Crystal & Space group & Case & Theory & CBM depth below vacuum [eV] \\
\hline
Al$_{2}$PAs(11$\bar{2}$0) slab & R3m & 3.9 Å slab & PBEsol & 3.83 \\
GeSi2 & P3m1 & (11-20) surface, 7.9 Å film, hydrogen-capped & PBE & 3.43 \\